Calculated properties

Task: estimate the HSE06-D3(BJ) on r²SCAN+rVV10 geometries result for one S atom on free-standing monolayer h-BN with a four-atom hole (one N and its three neighbours) (at its deepest site) (remark: bonds of the sheet break open).
Answer: net spin moment 4 μB and computed gap between the filled and empty levels at Γ (in a periodic sheet of 68 atoms) 1.44 eV